DFT (r2SCAN) gives Fe3Ag (Pm-3m) (remark: doubtful: it includes the strain energy of another functional's geometry) an energy of mixing from Ag and Fe in the Fm-3m structure of -227.3 meV/atom.
DFT-PBE predicts that FeAg (P4/mmm) (remark: doubtful: it includes the strain energy of another functional's geometry) has an energy of mixing from Ag and Fe in the Fm-3m structure of 335.1 meV/atom.
AM05 gives FeAg3 (Pm-3m) (remark: not the ground state; doubtful: it includes the strain energy of another functional's geometry) an energy of mixing from Ag and Fe in the Fm-3m structure of 402.3 meV/atom.